According to DFT (PBEsol), ScInN2 in P-4m2 (remark: without LO-TO splitting) has a highest zone-center phonon frequency of 589 cm-1.
At the MACE-MPA-0 (machine-learned potential) level, TaMo3N4 (tantalum molybdenum nitride) in #187 (remark: without LO-TO splitting) shows a highest zone-center phonon frequency of 595 cm-1.